Task: estimate the HSE06 result for BaFeN2 [Cmce].
Answer: calculated band-gap energy 1.45 eV

Q: What does r2SCAN give for Y4O5 [C2/m]?
A: The crystal density is 5.24 g/cc, the energy relative to the most stable decomposition products is 53 meV/atom, the cohesive energy Ec is 6.94 eV atom⁻¹ and the density of states at the Fermi energy is 0.05 per eV per atom.

Q: What does r2SCAN give for YInTiO5 [P-4m2]?
A: The ΔHf is -3.00 eV atom⁻¹.

Q: What does r2SCAN+U give for MnVO4 [Cm]?
A: The net spin moment is 0.00 μB per atom.

Q: What does r2SCAN+U+rVV10 give for Ga2SnVO4 [P2_1/m]?
A: The ΔHf is -1.84 eV atom⁻¹.

Q: What does r2SCAN+rVV10 give for rock salt calcium telluride [Fm-3m]?
A: The ΔHf is -1.93 eV atom⁻¹.
Experimentally, it has a formation enthalpy of -272.1 kJ/mol.

Q: What does r2SCAN+rVV10 give for Ga2V3S6 [P-3]?
A: The net spin moment is 0.00 μB per atom.

Task: estimate the HSE06 result for Cu3AsO4 [I-42m].
Answer: calculated minimum direct energy gap 0.53 eV and calculated electronic band gap Eg with SOC included 0.37 eV